Simulation summary

FeTiO3 (P-1), transition: Néel by r²SCAN+U fit to orders → mean-field T_N from exchange constants fitted to magnetic orderings 68 K, paramagnetic Curie temperature θp by total-energy mapping of magnetic orders 44 K, magnon bandwidth from energy mapping 16 meV, magnon velocity from energy mapping 1.3 km s⁻¹; vs expt.: FeTiO3 (ilmenite, R-3): Curie-Weiss temperature = 17 K
CuMoO4-III (P-1), transition: Néel by r²SCAN+U fit to orders → mean-field T_N from exchange constants fitted to magnetic orderings 56 K, paramagnetic Curie temperature θp by total-energy mapping of magnetic orders -39 K, magnon bandwidth from energy mapping 37 meV, magnon velocity from energy mapping 18.6 km s⁻¹
BaFe2O4 (barium monoferrite) (Cmc2_1), transition: Néel by r²SCAN+U fit to orders → mean-field T_N from exchange constants fitted to magnetic orderings 1281 K, paramagnetic Curie temperature θp by total-energy mapping of magnetic orders -1296 K, magnon bandwidth from energy mapping 134 meV, magnon velocity from energy mapping 37.1 km s⁻¹
BiFeO4 (I41md), transition: Néel by r²SCAN+U fit to orders → mean-field T_N from exchange constants fitted to magnetic orderings 332 K, paramagnetic Curie temperature θp by total-energy mapping of magnetic orders -506 K, magnon bandwidth from energy mapping 35 meV, magnon velocity from energy mapping 10.3 km s⁻¹